DFT results

Crystal, Symmetry, System, experiment, Functional, Calculated bandgap energy [eV]
AgCu3Ni2Sn2 (11-20), R-3m, 6.4 Å thick film, -, HSE06, 0.0
Rb2LiAlH6 (110), Fm-3m, 8.4 Å thick film, -, HISS, 3.4
ordered Cd0.8Zn0.2Se0.8S0.2, P1, -, -, r2SCAN, 1.2
ScFeSi, P-62m, -, -, LDA, 0.0
BaAsP2, P-1, -, -, PBEsol, 0.3
Mn2NiO8, P-3, "freestanding sheet, thickness 1 layer", -, HISS, 2.5
BaTl2O2, R-3m, -, -, HSE06+D3(BJ), 2.4
MgLa2Co2, P4/mbm, "(101) surface, 8.7 Å film", -, HSEsol+SOC, 0.0
tetrapalladium sulfide, P-421c, -, -, LDA, 0.0
IrSiTe (001), P21/c, 11.6 Å thick film, -, WC, 0.0
Ni4Cu3, I4/mmm, -, -, HSE06, 0.0
SrCaRhGa, -, "slab model of the (11-20) surface, slab thickness of about 11 Å, indexed in the ordered cell, Ga atoms nearest the surface replaced with Sn", -, r2SCAN, 0.0
Ag5Sn (010), C2/m, 8.8 Å thick film, -, HSE06, 0.0
Sr2Ir2CuSi3, Amm2, -, -, LDA, 0.0
Sc5GaN6, C2/m, "(010) surface, 9.4 Å film", -, HSEsol, 2.0
Sr2Pd (100), I4/mcm, 11.1 Å thick film, -, HISS, 0.0
WRu5 (10-10), P-62m, 4.1 Å thick film, -, HSE12s, 0.0
Pd2PtSn2 (100), Cmc21, 8.6 Å thick film, -, r2SCAN, 0.0
ordered CuSe0.5S0.5, P21, -, -, HSE06, 0.0
CaCo4In6 (001), I-42m, 9.5 Å thick film, -, PBEsol, 0.0
CrRh2, -, "(010) film, about 14 Å thick ({10-10} on the underlying hexagonal axes)", -, BLYP, 0.0
orthorhombic lead(II) chloride, -, -, "band gap = 4.86 eV (orthorhombic, 5 K, from n=1 and n=2 excitons, assumed hydrogenic, exciton series)", HSE06, 4.1
Mg4In2N (110), I41/amd, 6.2 Å thick film, -, HISS, 0.0
MgCu2SiS2Te2, Fmm2, -, -, HSE12, 1.7